First-principles data

At the HSE06 at r²SCAN's lattice level, Mg on Si's site in beta-Si3N4 (P63/m) (charge -2, Cs symmetry, local vibrational mode: the 3rd highest of 3, mostly of atoms other than the defect's Mg) (remark: may lie within the host's longitudinal optical band) shows a harmonic frequency ω of 1193 1/cm. At the PBEsol (partly with r²SCAN force constants) + T-matrix and Boltzmann transport level, Cd on C's site in 3C-SiC (F-43m) (charge +1, 3 unpaired electrons, no free-carrier scattering) (remark: the same calculation in r2SCAN missed its lab check on dopants that give free carriers; the defect's scattering is probably a little low; leaves out scattering by the defect's spin or reorientation; may not be converged in the phonon mesh; rough, as it's largely extrapolated to long waves; from a small supercell, whose images affect the defect strongly) shows a lattice thermal conductivity at 300 K for a defect concentration of 1 × 10²¹ cm⁻³ of 43.5 W/m-K. According to ωB97M-V//ωB97X-D3(BJ), the gas-phase dissociation SiMe(NMe2)2⁻ → Si(NMe2)2 + CH3⁻ (remark: not checked against measurements) has a 0 K dissociation energy of 2.62 eV. According to BEEF-vdW on rescaled rev-vdW-DF2 geometries, B in place of one Rh atom 4.0 Å below the Rh(110) surface (B relaxes off the site) (remark: the same calculation in rev-vdW-DF2 missed its lab check on pure metals) has a ΔE for host + BH3(g) → host with B in place of one Rh + 3/2 H2(g) + Rh(s) of 0.05 eV and a solute segregation energy (zero at the corresponding site 5.2 Å deep, negative where this site is more stable) of 0.00 eV.